| compound | space group | system | method | remark | result |
|---|---|---|---|---|---|
| dipotassium trisulfide | No. 36 | - | r2SCAN+rVV10 | - | max. phonon frequency 468 cm-1; frequency of the highest longitudinal optical (LO) mode at the Γ point 468 cm-1; average phonon wavenumber 173 cm-1; Debye temp. (from avg. phonon frequency) 332 K; width of the largest phonon bandgap 192 cm-1; zero-point energy (ZPE) 32.1 meV atom⁻¹ |
| BaSn₃O₄ | No. 190 | temp. 300 K | DFT (r2SCAN) | - | lattice thermal conductivity 3.6 W/(m·K); kL (no isotope scattering) 3.6 W/(m·K); polycrystalline lattice thermal conductivity (100 nm grain size) 2.3 W/(m·K); phononic thermal diffusivity 2.0 mm²/s; CV/V 1.82 MJ/(m³ K); heat-capacity-weighted anharmonic linewidth (% of frequency) 2.7 |
| Ca₆HfO₈ | No. 225 | temp. 600 K | DFT (r2SCAN) | - | force from third-order IFCs as % of that from second-order IFCs at classical thermal displacements 22; percentage contribution of four-phonon processes to the scattering of heat-carrying phonons 8; coherences' conductivity κC as a percentage of total lattice thermal conductivity 13 |
| palladosilicide (dipalladium silicide) | - | conduction electrons | r2SCAN with spin–orbit coupling | The undoped crystal's own electrons and holes change the coefficient by 10 μV/K or more up to 10²¹ per cm³ at 300 K, up to 10²¹ at 600 K and up to 10²¹ at 900 K, and the second set's often at heavier doping and lower temperature too. Those values, of which some even have their sign reversed, hang on the overlap, and on giving electrons and holes the same relaxation time. HSE06 gives these bands no gap | Seebeck coefficient at 900 K and a carrier concentration of 1e+18 cm⁻³ 16 μV/K; Seebeck coefficient at 900 K and a carrier concentration of 1e+19 cm⁻³ 16 μV/K; Seebeck coefficient at 900 K and a carrier concentration of 1e+20 cm⁻³ 16 μV/K; Seebeck coefficient at 900 K and a carrier concentration of 1e+21 cm⁻³ 16 μV/K |
| ZrWMoO8 | P3m1 | - | r2SCAN+rVV10 | has imaginary modes | min. phonon freq. (imag. as negative) -31 cm-1; max. phonon frequency 1040 cm-1 |
| epsilon-gallium monoselenide | - | - | r2SCAN+rVV10 | - | root mean square atomic displacement (Ga, ∥ c, 298 K) 0.116 Å; u_rms,⊥c(Ga, 298 K) 0.102 Å; root mean square atomic displacement (Se, ∥ c, 298 K) 0.117 Å; u_rms,⊥c(Se, 298 K) 0.096 Å |
| Ag₂FeSnS₄ | No. 121 | - | DFT (r2SCAN) | - | lattice vibrational free energy at 50 K 32 meV atom⁻¹; lattice vibrational free energy at 100 K 26 meV atom⁻¹; lattice vibrational free energy at 200 K 4 meV atom⁻¹; lattice vibrational free energy at 298 K -29 meV atom⁻¹; lattice vibrational free energy at 600 K -171 meV atom⁻¹; lattice vibrational free energy at 1000 K -419 meV atom⁻¹ |
| Ag2MnTeO6 | R3 | - | r2SCAN+U and HSE06 | - | max. polar LO freq. 681 cm-1 |
| sodium lutetium sulfide | No. 166 | - | DFT (r2SCAN) | - | minimum Lu–S interatomic distance 2.69 Å; minimum Na–S interatomic distance 2.89 Å |
| ScNbSi2O8 | I-4m2 | electrons | HSE06 with spin–orbit coupling | - | highest power factor normalised by the relaxation time at 300 K 17 ×10¹⁰ W/(m K² s); highest power factor normalised by the relaxation time at 600 K 30 ×10¹⁰ W/(m K² s); highest power factor normalised by the relaxation time at 900 K 34 ×10¹⁰ W/(m K² s) |
| MgAl₂VO₆ | No. 1 | temp. 600 K | r2SCAN+U | - | lattice thermal conductivity 6.2 W/(m·K); kL (no isotope scattering) 6.2 W/(m·K); polycrystalline lattice thermal conductivity (100 nm grain size) 5.0 W/(m·K); phononic thermal diffusivity 1.5 mm²/s; CV/V 4.06 MJ/(m³ K); heat-capacity-weighted anharmonic linewidth (% of frequency) 3.4 |
| NiPSe3 | C2/m | - | r2SCAN+rVV10 and PBEsol+U | - | frequency of the strongest IR mode 436 cm-1; intensity of the strongest infrared line 192 km/mol; sum of infrared (IR) band intensities 527 km/mol; max. polar LO freq. 446 cm-1 |
| ordered Hf₀.₅Zr₀.₅O₂ | No. 109 | - | DFT (r2SCAN) | - | calculated direct band gap 4.34 eV; calculated Eg^SOC 4.34 eV |
| AgCu2NbSe4 | P-42m | - | r2SCAN with spin–orbit coupling | - | thermoelectric power of the undoped crystal at 900 K with density-of-states scattering 136 μV/K |
| Ni7Pt | Fm-3m | - | DFT (PBEsol) | - | electron-phonon mass enhancement parameter λ of minority-spin carriers 0.35; spin-resolved λtr for the minority channel 0.39 |
| Sc₆Te₂S | No. 12 | - | PBEsol with spin–orbit coupling | - | electron-phonon interaction constant λel-ph 0.29; share of the total EPC constant due to the three lowest-frequency phonon branches 22 %; SC transition temperature (Tc) 0.00 K; Tc (anisotropic) 0.00 K; electronic specific heat coefficient γ including electron-phonon enhancement 18 mJ/(K² mol of formula units); total DOS at the Fermi level (both spins) 0.66 per eV per atom |
| beta-antimony dioxide | No. 15 | temp. 600 K | DFT (r2SCAN) | - | lattice thermal conductivity 4.8 W/(m·K); kL (no isotope scattering) 4.8 W/(m·K); polycrystalline lattice thermal conductivity (100 nm grain size) 3.5 W/(m·K); phononic thermal diffusivity 1.6 mm²/s; CV/V 2.97 MJ/(m³ K); heat-capacity-weighted anharmonic linewidth (% of frequency) 3.2 |
| CaIr₂P₂ | No. 154 | conduction electrons | r2SCAN with spin–orbit coupling | The undoped crystal's own electrons and holes change the coefficient by 10 μV/K or more up to 10¹⁸ per cm³ at 300 K, up to 10¹⁹ at 600 K and up to 10²⁰ at 900 K, and the second set's often at heavier doping and lower temperature too. Those values hang on the gap, and on giving electrons and holes the same relaxation time. r2SCAN usually makes a gap too narrow. HSE06 gives these bands a gap of 0.57 eV | peak thermoelectric power factor per relaxation time at 300 K for a thermopower magnitude of 100 μV/K or more 18 ×10¹⁰ W/(m K² s) |
| Li₂B₃O₄F₃ | No. 19 | - | DFT (r2SCAN) | - | powder SHG coefficient 0.08 pm/V; largest nonlinear optical coefficient d with fundamental and second harmonic polarised in the same direction 0.11 pm/V; Miller's delta 0.077 pm/V |
| InSbS | No. 12 | temp. 300 K | r2SCAN+rVV10 | - | lattice thermal conductivity 4.6 W/(m·K); kL (no isotope scattering) 4.6 W/(m·K); polycrystalline lattice thermal conductivity (100 nm grain size) 3.0 W/(m·K); phononic thermal diffusivity 3.5 mm²/s; CV/V 1.33 MJ/(m³ K); heat-capacity-weighted anharmonic linewidth (% of frequency) 1.3 |
| WMoSeS3 | P3m1 | - | r2SCAN and r2SCAN+rVV10 | - | ε∞ 11.6; ionic dielectric constant 0.12; RI 3.40; linear birefringence 1.381; optical reflectivity at photon energies below Eg 0.297; clamped-ion polarisability 20.9 Å³ per formula unit |
| 4H-barium rhodate | No. 194 | - | DFT (r2SCAN) | - | bulk modulus B 121 GPa |
| zircon-type hafnium(IV) silicate | - | temp. 300 K | DFT (r2SCAN) | - | phonon frequency at which cumulative κ_lat reaches 50% of the total 83 cm-1; phonon frequency at which cumulative κ_lat reaches 90% of the total 229 cm-1 |
| Mg3MoO6 | R3 | at 600 K | DFT (r2SCAN) | - | lattice thermal conductivity 3.5 W/(m·K); kL (no isotope scattering) 3.5 W/(m·K); polycrystalline lattice thermal conductivity (100 nm grain size) 2.9 W/(m·K); phononic thermal diffusivity 0.95 mm²/s; CV/V 3.63 MJ/(m³ K); heat-capacity-weighted anharmonic linewidth (% of frequency) 4.7 |